DFT results

DFT (r2SCAN) gives monoclinic RbAsS₂ (Cc) a shortest Rb nearest-neighbour distance of 3.226 Å and a longest Rb bond length in the first coordination shell of 3.667 Å.
DFT (r2SCAN) gives CsRb5Au2Br4 (C2/m) a shortest Rb nearest-neighbour distance of 3.422 Å and a longest Rb bond length in the first coordination shell of 3.524 Å.
DFT (r2SCAN) gives CsRb2InBr4 (P2/m) a shortest Rb nearest-neighbour distance of 3.403 Å and a longest Rb bond length in the first coordination shell of 3.537 Å.
DFT (r2SCAN) gives RbCdIrBr4Cl2 (C2) a shortest Rb nearest-neighbour distance of 3.231 Å and a longest Rb bond length in the first coordination shell of 3.499 Å.